Relaxed structures from a DFT study of the reaction SbH3(g) → SbH2* + H* (dissociative adsorption; SbH2 goes to the Ga atom and H to the Sb atom) at two bonded surface atoms (bare Ga and bare Sb) on clean GaSb(110)

They can include metastable forms and reference structures, such as a clean host or a free molecule. Learned potentials proposed many of the starting structures, and made any amorphous part.

A slab (Ga30H15Sb31), relaxed in r2SCAN+rVV10 with the first 24 atoms held:
76
Lattice="12.9505 0 0 0 12.2098 0 0 0 27.5" pbc="T T F"
H 2.158 3.586 6
H 6.475 3.586 6
H 10.792 3.586 6
H 2.158 9.691 6
H 6.475 9.691 6
H 10.792 9.691 6
H 0 0.906 6.122
H 4.317 0.906 6.122
H 8.634 0.906 6.122
H 0 7.011 6.122
H 4.317 7.011 6.122
H 8.634 7.011 6.122
Ga 0 0 7.404
Ga 4.317 0 7.404
Ga 8.634 0 7.404
Sb 2.158 4.579 7.404
Sb 6.475 4.579 7.404
Sb 10.792 4.579 7.404
Ga 0 6.105 7.404
Ga 4.317 6.105 7.404
Ga 8.634 6.105 7.404
Sb 2.158 10.684 7.404
Sb 6.475 10.684 7.404
Sb 10.792 10.684 7.404
Ga 2.158 2.974 9.519
Ga 6.477 2.975 9.521
Ga 10.792 2.973 9.518
Ga 2.162 9.076 9.516
Ga 6.474 9.076 9.517
Ga 10.791 9.076 9.517
Sb 4.317 1.45 9.574
Sb 8.635 1.448 9.574
Sb 12.949 1.448 9.573
Sb 4.317 7.549 9.573
Sb 0 7.553 9.576
Sb 8.634 7.551 9.576
Sb 2.158 4.477 11.708
Sb 6.478 4.477 11.713
Sb 10.795 4.475 11.711
Ga 0.001 6.011 11.705
Ga 4.319 6.006 11.697
Ga 8.635 6.009 11.705
Sb 2.159 10.589 11.701
Sb 6.475 10.584 11.705
Sb 10.788 10.58 11.708
Ga 4.32 12.123 11.705
Ga 8.632 12.119 11.703
Ga 12.947 12.112 11.697
Sb 0.004 1.451 13.843
Sb 4.325 1.477 13.848
Sb 8.626 1.468 13.848
Sb 4.314 7.551 13.827
Ga 2.154 3.002 13.933
Ga 10.793 2.99 13.931
Sb 0.005 7.561 13.856
Sb 8.63 7.563 13.854
Ga 2.17 9.099 13.911
Ga 6.464 9.098 13.922
Ga 10.793 9.096 13.929
Ga 6.479 3.031 13.96
Ga 8.623 5.567 15.544
Ga 12.945 5.556 15.537
Ga 0.002 11.662 15.525
Ga 4.338 11.682 15.519
Ga 8.653 11.673 15.52
Ga 4.296 5.726 15.703
Sb 2.15 4.257 16.27
Sb 6.456 4.3 16.301
Sb 10.783 4.267 16.277
Sb 2.18 10.384 16.259
Sb 6.491 10.383 16.27
Sb 10.8 10.37 16.284
Sb 3.971 7.205 18.112
H 2.374 7.385 18.65
H 4.581 8.659 18.744
H 4.478 6.216 19.404

A slab (Ga30H15Sb31), relaxed in r2SCAN+rVV10 with the first 24 atoms held:
76
Lattice="12.9505 0 0 0 12.2098 0 0 0 27.5" pbc="T T F"
H 2.158 3.586 6
H 6.475 3.586 6
H 10.792 3.586 6
H 2.158 9.691 6
H 6.475 9.691 6
H 10.792 9.691 6
H 0 0.906 6.122
H 4.317 0.906 6.122
H 8.634 0.906 6.122
H 0 7.011 6.122
H 4.317 7.011 6.122
H 8.634 7.011 6.122
Ga 0 0 7.404
Ga 4.317 0 7.404
Ga 8.634 0 7.404
Sb 2.158 4.579 7.404
Sb 6.475 4.579 7.404
Sb 10.792 4.579 7.404
Ga 0 6.105 7.404
Ga 4.317 6.105 7.404
Ga 8.634 6.105 7.404
Sb 2.158 10.684 7.404
Sb 6.475 10.684 7.404
Sb 10.792 10.684 7.404
Ga 2.157 2.973 9.52
Ga 6.477 2.973 9.52
Ga 10.792 2.974 9.519
Ga 2.158 9.078 9.519
Ga 6.475 9.078 9.519
Ga 10.792 9.078 9.52
Sb 4.316 1.449 9.575
Sb 8.635 1.448 9.574
Sb 12.949 1.448 9.573
Sb -0.001 7.552 9.576
Sb 4.317 7.552 9.57
Sb 8.633 7.552 9.576
Sb 2.155 4.472 11.713
Sb 6.477 4.471 11.713
Sb 10.791 4.476 11.711
Ga 0 6.009 11.704
Ga 4.317 5.996 11.683
Ga 8.632 6.009 11.704
Sb 2.158 10.589 11.705
Sb 6.474 10.589 11.705
Sb 10.792 10.585 11.709
Ga 0 12.12 11.704
Ga 4.316 12.126 11.709
Ga 8.634 12.119 11.703
Sb 4.316 7.554 13.807
Sb 0.007 1.465 13.851
Sb 4.316 1.472 13.859
Sb 8.626 1.462 13.85
Ga 10.791 2.994 13.934
Sb 0.001 7.563 13.85
Sb 8.631 7.563 13.851
Ga 2.167 9.098 13.917
Ga 6.466 9.097 13.915
Ga 10.791 9.1 13.927
Ga 2.158 3.022 13.96
Ga 6.476 3.018 13.957
Ga 0.001 5.567 15.539
Ga 8.631 5.566 15.539
Ga 4.312 11.672 15.529
Ga 8.644 11.666 15.522
Ga 12.938 11.667 15.521
Ga 4.319 5.687 15.648
Sb 2.165 4.299 16.299
Sb 6.468 4.293 16.297
Sb 10.791 4.272 16.281
Sb 2.152 10.377 16.269
Sb 6.475 10.378 16.265
Sb 10.791 10.366 16.285
H 4.311 7.21 16.939
Sb 4.394 7.783 18.594
H 5.729 6.744 18.884
H 3.306 6.54 19.067

A slab (Ga30H15Sb31), relaxed in r2SCAN+rVV10 with the first 24 atoms held:
76
Lattice="12.9505 0 0 0 12.2098 0 0 0 27.5" pbc="T T F"
H 2.158 3.586 6
H 6.475 3.586 6
H 10.792 3.586 6
H 2.158 9.691 6
H 6.475 9.691 6
H 10.792 9.691 6
H 0 0.906 6.122
H 4.317 0.906 6.122
H 8.634 0.906 6.122
H 0 7.011 6.122
H 4.317 7.011 6.122
H 8.634 7.011 6.122
Ga 0 0 7.404
Ga 4.317 0 7.404
Ga 8.634 0 7.404
Sb 2.158 4.579 7.404
Sb 6.475 4.579 7.404
Sb 10.792 4.579 7.404
Ga 0 6.105 7.404
Ga 4.317 6.105 7.404
Ga 8.634 6.105 7.404
Sb 2.158 10.684 7.404
Sb 6.475 10.684 7.404
Sb 10.792 10.684 7.404
Ga 2.157 2.973 9.519
Ga 6.477 2.973 9.521
Ga 10.792 2.974 9.52
Ga 2.159 9.078 9.519
Ga 6.475 9.078 9.519
Ga 10.791 9.077 9.519
Sb 4.317 1.449 9.574
Sb 8.634 1.447 9.575
Sb 12.949 1.448 9.573
Sb -0.001 7.553 9.576
Sb 4.317 7.552 9.571
Sb 8.633 7.552 9.575
Sb 2.156 4.475 11.708
Sb 6.479 4.476 11.713
Sb 10.793 4.477 11.712
Ga 0 6.012 11.706
Ga 4.317 6.002 11.687
Ga 8.634 6.012 11.705
Sb 2.158 10.588 11.706
Sb 6.475 10.584 11.708
Sb 10.788 10.581 11.709
Ga 4.319 12.122 11.705
Ga 8.632 12.12 11.706
Ga 12.946 12.114 11.699
Sb 0.002 1.455 13.845
Sb 4.325 1.475 13.847
Sb 4.314 7.556 13.816
Sb 8.628 1.465 13.853
Ga 2.155 3 13.934
Ga 10.792 2.996 13.934
Sb 0.001 7.564 13.856
Sb 8.63 7.564 13.853
Ga 2.166 9.101 13.921
Ga 6.466 9.101 13.927
Ga 10.791 9.101 13.931
Ga 6.481 3.026 13.957
Ga 8.627 5.569 15.543
Ga 12.946 5.562 15.539
Ga 4.335 11.683 15.52
Ga 8.639 11.668 15.525
Ga 12.942 11.667 15.527
Ga 4.308 5.662 15.626
Sb 2.153 4.266 16.273
Sb 6.465 4.296 16.303
Sb 10.786 4.271 16.284
Sb 2.172 10.394 16.264
Sb 6.479 10.376 16.28
Sb 10.792 10.37 16.287
H 4.197 7.119 17.001
Sb 3.396 7.311 18.555
H 4.579 8.472 18.996
H 4.369 6.04 19.186
